Calculated properties

formula	symmetry	case	expt.	functional	result
Fe₂Ta₄S₅Se₅	Cm	AFM, alternating (001) planes	-	PBE+D3(BJ)	ρ_calc 7.268 g/cm^3; average nearest-neighbour interatomic distance 2.386 angstrom
CdZnSe₂	P3m1	-	-	GGA-PBEsol	ρ_calc 5.522 g/cm^3; average nearest-neighbour interatomic distance 2.494 angstrom; a-axis length 4.128 angstrom; c 6.840 angstrom; avg. NN distance at the Cd site (4 neighbors) 2.606 angstrom
zinc blende SiC	-	biaxial ε_∥ = -1.5%, (110) plane	unstrained SiC (cubic, F-43m): density 3.2 g/cm³ (298 K)	GGA-PBEsol	ρ_calc 3.297 g/cm^3; average nearest-neighbour interatomic distance 1.865 angstrom; minimum first-shell distance around C 1.865 angstrom; maximum first-shell bond length around carbon 1.879 angstrom; strain along the (110) plane normal 0.506 %
Ag₂CuIn	P3m1	-	-	GGA-PBE	ρ_calc 9.101 g/cm^3; average nearest-neighbour interatomic distance 2.798 angstrom; a-axis length 3.011 angstrom; c 9.156 angstrom; avg. NN distance at the In site (12 neighbors) 2.965 angstrom
rhombohedral Bi	R3̄m	-	density 9.8 g/cm³ (native bismuth), a = 4.55 Å (hexagonal axes)	GGA-PBEsol	ρ_calc 10.09 g/cm^3; average nearest-neighbour interatomic distance 3.079 angstrom; a-axis length 4.527 angstrom; c 11.62 angstrom; avg. NN distance at the Bi site (3 neighbors) 3.079 angstrom
InAuO	P-42m	-	-	GGA-PBEsol	ρ_calc 9.234 g/cm^3; maximum first-shell bond length around oxygen 2.192 angstrom
NbW₂ZrSe₈	P3m1	-	-	PBE+D3(BJ)	ρ_calc 7.710 g/cm^3; average nearest-neighbour interatomic distance 2.588 angstrom; a-axis length 3.404 angstrom; c 25.41 angstrom; avg. NN distance at the Zr site (6 neighbors) 2.644 angstrom
Li₂TaNbS₆	Pmc2₁	-	-	GGA-PBE	ρ_calc 3.804 g/cm^3; average nearest-neighbour interatomic distance 2.413 angstrom; a-axis length 3.467 angstrom; lattice parameter b 15.40 angstrom; c 7.851 angstrom; avg. NN distance at the Li site (4 neighbors) 2.615 angstrom